Task: estimate the PBEsol result for ordered chalcopyrite ZnSnP2 (+3% [001] uniaxial strain, lateral dimensions fixed).
Answer: mean nearest-neighbour distance 2.427 angstrom, minimum distance from Sn to its nearest neighbors 2.541 angstrom and longest Sn–X distance (X = first-shell neighbor) 2.541 angstrom

Q: What does PBEsol give for Ag6InSn [P4/mmm, No. 123] (+2% [001] uniaxial strain, lateral dimensions fixed)?
A: The mean nearest-neighbour distance is 2.939 angstrom, the minimum distance from In to its nearest neighbors is 2.939 angstrom and the longest In–X distance (X = first-shell neighbor) is 2.958 angstrom.

Q: What does r2SCAN give for Y2Sc2GaN5 [C2/m, No. 12] (lattice fixed to that of Y2Sc2InN5)?
A: The mean nearest-neighbour distance is 2.226 angstrom and the Ga-site bond length averaged over the 6 nearest neighbours is 2.321 angstrom.

Task: estimate the PBEsol result for CaAl2Ge2 [P-3m1] (on the lattice of YAl2Ge2).
Answer: mean nearest-neighbour distance 2.626 angstrom and Ca-site bond length averaged over the 6 nearest neighbours 2.941 angstrom

Q: What does rev-vdW-DF2 give for W2Mo2SeTe7 [P3m1, No. 156] ([1-100], [0001] shear strain component = +3.6%)?
A: The mean nearest-neighbour distance is 2.708 angstrom, the minimum distance from Te to its nearest neighbors is 2.729 angstrom and the longest Te–X distance (X = first-shell neighbor) is 2.749 angstrom.

Task: estimate the LDA result for CdIn2Te4 [I-4, No. 82] (lattice fixed to that of CdGa2Te4).
Answer: mean nearest-neighbour distance 2.740 angstrom and In-site bond length averaged over the 4 nearest neighbours 2.748 angstrom

Q: What does PBE give for Cd4SSe2Te [Pm, No. 6] (+1.5% [010] uniaxial strain, lateral dimensions fixed)?
A: The mean nearest-neighbour distance is 2.661 angstrom, the minimum distance from Te to its nearest neighbors is 2.815 angstrom and the longest Te–X distance (X = first-shell neighbor) is 2.856 angstrom.

Task: estimate the PBEsol result for Pb2SiGe3 [Cm] (+3.6% uniaxial strain along [001], other dimensions held).
Answer: mean nearest-neighbour distance 2.552 angstrom, minimum distance from Ge to its nearest neighbors 2.432 angstrom and longest Ge–X distance (X = first-shell neighbor) 2.763 angstrom

Task: estimate the r2SCAN result for LuNi2Si2 [I4/mmm, No. 139] ((001) in-plane biaxial strain of -3%, no out-of-plane cell relaxation).
Answer: mean nearest-neighbour distance 2.371 angstrom, minimum distance from Si to its nearest neighbors 2.237 angstrom and longest Si–X distance (X = first-shell neighbor) 2.316 angstrom

Task: estimate the PBE result for PbNbCSn [P3m1, No. 156] (1 GPa).
Answer: mean nearest-neighbour distance 2.319 angstrom

Q: What does PBE give for Ir2Co3 [Immm] (-2.25% biaxial strain in the (001) plane, other dimensions held)?
A: The mean nearest-neighbour distance is 2.450 angstrom, the minimum distance from Co to its nearest neighbors is 2.365 angstrom and the longest Co–X distance (X = first-shell neighbor) is 2.775 angstrom.

Task: estimate the PBEsol result for Cd4HgS5 [Imm2, No. 44] ((001) in-plane biaxial strain of +3%, no out-of-plane cell relaxation).
Answer: mean nearest-neighbour distance 2.574 angstrom, minimum distance from S to its nearest neighbors 2.571 angstrom and longest S–X distance (X = first-shell neighbor) 2.594 angstrom

Q: What does rVV10 give for NbPtS2Se2 [C2/m, No. 12] (lattice fixed to that of TiPtS2Se2)?
A: The mean nearest-neighbour distance is 2.509 angstrom and the Nb-site bond length averaged over the 6 nearest neighbours is 2.578 angstrom.

Task: estimate the PBEsol result for thortveitite-type Sc2Si2O7 ((001) in-plane biaxial strain of +2%, no out-of-plane cell relaxation).
Answer: mean nearest-neighbour distance 1.731 angstrom, minimum distance from Si to its nearest neighbors 1.630 angstrom and longest Si–X distance (X = first-shell neighbor) 1.654 angstrom

Q: What does PBE give for HfZrSiO6 [P3m1, No. 156] (lattice fixed to that of HfZrTiO6)?
A: The mean nearest-neighbour distance is 2.038 angstrom and the Si-site bond length averaged over the 8 nearest neighbours is 2.053 angstrom.

Task: estimate the r²SCAN+D3(BJ) result for WReS4 [Cm, No. 8] ((100) in-plane biaxial strain of +3%, no out-of-plane cell relaxation).
Answer: mean nearest-neighbour distance 2.395 angstrom, minimum distance from W to its nearest neighbors 2.406 angstrom and longest W–X distance (X = first-shell neighbor) 2.450 angstrom

Task: estimate the PBEsol result for a nanosheet of TiOCl (strained +1.2% along both in-plane axes).
Answer: mean nearest-neighbour distance 2.150 angstrom, thickness d from the bottommost to the topmost atom 4.867 angstrom, minimum distance from Cl to its nearest neighbors 2.410 angstrom and longest Cl–X distance (X = first-shell neighbor) 2.410 angstrom

Q: What does rev-vdW-DF2 give for Mo2Se3Te [P3m1] (+1.6% biaxial strain in the (0001) plane, other dimensions held)?
A: The mean nearest-neighbour distance is 2.587 angstrom, the minimum distance from Mo to its nearest neighbors is 2.554 angstrom and the longest Mo–X distance (X = first-shell neighbor) is 2.722 angstrom.

Task: estimate the PBEsol result for TiSiGe [C2/m, No. 12] ((001) in-plane biaxial strain of +2.4%, no out-of-plane cell relaxation).
Answer: mean nearest-neighbour distance 2.542 angstrom, minimum distance from Ti to its nearest neighbors 2.615 angstrom and longest Ti–X distance (X = first-shell neighbor) 2.989 angstrom

Q: What does PBEsol give for WMoN2 [P-3m1] (+0.75% shear strain between [1-100] and [0001])?
A: The mean nearest-neighbour distance is 2.161 angstrom, the minimum distance from N to its nearest neighbors is 2.160 angstrom and the longest N–X distance (X = first-shell neighbor) is 2.176 angstrom.

Task: estimate the r2SCAN result for Mg3Ag4In [R-3m, No. 166] ((0001) in-plane biaxial strain of +1%, no out-of-plane cell relaxation).
Answer: mean nearest-neighbour distance 2.843 angstrom, minimum distance from In to its nearest neighbors 2.914 angstrom and longest In–X distance (X = first-shell neighbor) 2.923 angstrom

Task: estimate the PBE result for Ga3PAs2 [P3m1, No. 156] ([0001], [1-100] shear strain component = +0.75%).
Answer: mean nearest-neighbour distance 2.432 angstrom, minimum distance from Ga to its nearest neighbors 2.387 angstrom and longest Ga–X distance (X = first-shell neighbor) 2.487 angstrom

Task: estimate the PBEsol result for Cs3ZnCl5 [I4/mcm, No. 140] (lattice fixed to that of Rb3ZnCl5).
Answer: mean nearest-neighbour distance 2.725 angstrom and avg. 1NN shell distance (Cs site) 3.443 angstrom

Q: What does PBEsol give for A15 Mo3Pt (-2.4% [111] uniaxial strain, lateral dimensions fixed)?
A: The mean nearest-neighbour distance is 2.531 angstrom, the minimum distance from Mo to its nearest neighbors is 2.460 angstrom and the longest Mo–X distance (X = first-shell neighbor) is 3.069 angstrom.

Task: estimate the PBEsol result for PtPdNi2Ge4 [Pm, No. 6] ((001) in-plane biaxial strain of +2%, no out-of-plane cell relaxation).
Answer: mean nearest-neighbour distance 2.417 angstrom, minimum distance from Ni to its nearest neighbors 2.391 angstrom and longest Ni–X distance (X = first-shell neighbor) 2.550 angstrom

Task: estimate the PBEsol result for NbTiMo2 [Fm-3m, No. 225] (lattice fixed to that of NbWMo2).
Answer: mean nearest-neighbour distance 2.742 angstrom and Ti-site bond length averaged over the 8 nearest neighbours 2.742 angstrom

Task: estimate the PBEsol result for ZnGeSi2N4 [I-4] (-3% uniaxial strain along [001], other dimensions held).
Answer: mean nearest-neighbour distance 1.841 angstrom, minimum distance from Ge to its nearest neighbors 2.236 angstrom and longest Ge–X distance (X = first-shell neighbor) 2.236 angstrom

Q: What does PBEsol give for Ta2O5 [Pmmn] (on the lattice of V2O5)?
A: The mean nearest-neighbour distance is 1.830 angstrom and the Ta-site bond length averaged over the 5 nearest neighbours is 1.918 angstrom.

Task: estimate the r2SCAN result for wurtzite AlN [P63mc] (+1.5% biaxial strain in the (0001) plane, other dimensions held).
Answer: mean nearest-neighbour distance 1.910 angstrom, minimum distance from N to its nearest neighbors 1.910 angstrom and longest N–X distance (X = first-shell neighbor) 1.911 angstrom

Task: estimate the PBEsol result for BaSrZr2O6 [Amm2, No. 38] ((001) in-plane biaxial strain of +2%, no out-of-plane cell relaxation).
Answer: mean nearest-neighbour distance 2.230 angstrom, minimum distance from O to its nearest neighbors 2.078 angstrom and longest O–X distance (X = first-shell neighbor) 2.149 angstrom

Task: estimate the PBEsol result for Nb4Cr4CN3 [Amm2, No. 38] ([100], [010] shear strain component = +4.5%).
Answer: mean nearest-neighbour distance 2.032 angstrom, minimum distance from Nb to its nearest neighbors 2.090 angstrom and longest Nb–X distance (X = first-shell neighbor) 2.282 angstrom

Task: estimate the PBEsol result for Sc2AlN3 [R3, No. 146] (lattice fixed to that of In2AlN3).
Answer: mean nearest-neighbour distance 2.014 angstrom and Sc-site bond length averaged over the 4 nearest neighbours 2.119 angstrom